Compound & Symmetry & System & Functional & Remark & Surface energy γ [J/m²] \\
\hline
Mg₁₉P₂N₁₀Te(10-10) surface & P6₃/mmc & - & r2SCAN meta-GGA & - & 1.09 \\
Zr₃TaOs₃Si₂(20-21) surface & P-62m & - & r2SCAN meta-GGA & - & 2.44 \\
Sn2Ge & C2/m & (11-2) surface & r2SCAN meta-GGA & - & 0.72 \\
LiBaSr₂Sc₂GaAs₂O₅(010) surface & Cmme & - & r2SCAN meta-GGA & may be polar & 1.12 \\
ZrRh₄Ir(001) surface & P4/mmm & - & r2SCAN meta-GGA & - & 2.57 \\
Ba₂BiSbO₆(111) surface & Fm-3m & - & r2SCAN meta-GGA & - & 0.78 \\
MoCo(110) surface & P4/mmm & - & r2SCAN meta-GGA & - & 3.08 \\
U₂Ir₃Zn(11-20) surface & P6₃/mmc & - & r2SCAN meta-GGA & - & 1.88 \\